First-principles data

With r2SCAN+rVV10, we obtain for MoO2Cl2 adsorbed on Cu(100), with half a layer of Cl in fourfold hollows (c(2×2)) (coverage 0.99 per nm², intact) a closest-contact distance between adsorbate Mo and surface Cl atoms not bonded to each other of 3.42 Å, a largest Δr(Mo–Cl) upon adsorption of 0.006 Å and a largest Δr(Mo–O) upon adsorption of 0.004 Å.